{"compound": "InGaPSb", "space_group": "P3m1", "system": "on the lattice of InGaAsSb", "method": "GGA-PBEsol", "DOS within ~0.2 eV of E_F [states/eV per atom]": 0.149, "average Fermi velocity [10⁵ m/s]": 3.197}
{"compound": "orthorhombic InSbSeTe2", "space_group": "Imm2", "method": "SCAN", "DOS within ~0.2 eV of E_F [states/eV per atom]": 0.393}
{"compound": "cubic NiSi2", "space_group": "Fm-3m", "system": "under uniaxial strain of -2% in the [110] direction", "method": "r²SCAN", "DOS within ~0.2 eV of E_F [states/eV per atom]": 0.271, "average Fermi velocity [10⁵ m/s]": 6.596}
{"compound": "tetragonal TaVN2", "space_group": "P4/mmm", "method": "WC", "DOS within ~0.2 eV of E_F [states/eV per atom]": 0.688, "average Fermi velocity [10⁵ m/s]": 5.065, "spin polarization P close to the Fermi level [%]": 24.05, "maximum local spin moment [μB]": 0.694}